Calculated properties

AgNiF4 in P21/c, monoclinic, spiral order, spins rotating in 90° steps by PBEsol+U => total magnetic moment per atom 0.0 μB/atom
NbZr2TiN2 in Amm2 by r2SCAN => volume 15 A^3/atom
Ti5RuFe4 in P4/mmm, tetragonal, +2.4% [110] uniaxial strain, lateral dimensions fixed by r2SCAN => average distance from each atom to its closest neighbor 2.565 Å, minimum first-shell distance around Ru 2.614 Å, longest Ru bond length in the first coordination shell 2.655 Å
Fe3Se in Cmcm, orthorhombic by PBEsol+SOC => DOS within ~0.2 eV of E_F 0.835 states/eV per atom, largest local spin magnetic moment μ_spin 2.793 μ_B, max. abs. orbital moment on a single atom 0.076 μ_B
NiMn2TiO6 in R3, rhombohedral by PBEsol => volume 10 A^3/atom
tantalum (Ta) in Pm-3n, cubic by PBEsol => DOS within ~0.2 eV of E_F 0.988 states/eV per atom
RbAlSe2O8 in P-3m1, trigonal by HSE06 => effective mass of electrons 0.48 mₑ
Ba2TlNbO6 in R-3, rhombohedral, under uniaxial strain of -0.8% in the [0001] direction by mBJ (remark: doubtful) => m_h* (harmonic average over directions) 0.771 mₑ
L10 CoPt, +1% [001] uniaxial strain, lateral dimensions fixed by PBEsol => average distance from each atom to its closest neighbor 2.638 Å, minimum first-shell distance around Pt 2.638 Å, longest Pt bond length in the first coordination shell 2.656 Å
AgCo3Al4 in P4/mmm, tetragonal by PET-OMat-S (machine-learned potential) => lowest optical phonon frequency at Γ (imaginary shown as negative) 65.54 cm^-1
Li6PO5Br in F-43m, +1% biaxial strain in the (001) plane by SevenNet-0 (machine-learned potential) => strain energy per atom 0.711 meV/atom, average in-plane stress (σ_xx + σ_yy)/2 (tensile > 0) 0.990 GPa
Co3AuSn2 in P-3m1, trigonal, FM ordering by mTASK => DOS within ~0.4 eV of E_F 0.554 states/eV per atom, spin polarization near the Fermi level -50.21 %, largest local spin magnetic moment μ_spin 1.537 μ_B
La3NbO7 in Cmcm, +3.6% shear strain between [001] and [100] by r2SCAN => theoretical minimum direct band gap 3.457 eV
BaCu2FeS4 in I-42m by AM05 => total magnetic moment per atom 0.5 μB/atom
CoPt2Ni8 in C2/m, monoclinic by LDA => DOS within ~0.4 eV of E_F 1.498 states/eV per atom, spin polarization near the Fermi level -49.09 %, largest local spin magnetic moment μ_spin 1.771 μ_B
Hf4MgC2As in P-6m2, +1.6% uniaxial strain along [0001] by LDA => DOS within ~0.2 eV of E_F 0.624 states/eV per atom